According to HISS, V_O with 2 added F near the a-Al2O3/a-In3GaZn2O8 interface (6.7 Å into the amorphous In3GaZn2O8 from interface 2) (remark: one site in one model; shallow levels aren't counted) has a q for E_VBM ≤ EF ≤ E_CBM in a-In3GaZn2O8 of 0.00 e.

According to TASK, missing O atom near the interface of amorphous HfO2 with amorphous In3GaZn2O8 (2.0 Å into the amorphous HfO2 from interface 1) (remark: one site in one model; shallow levels aren't counted; a lower structure may be missing) has a q for E_VBM ≤ EF ≤ E_CBM in a-In3GaZn2O8 of 2 e.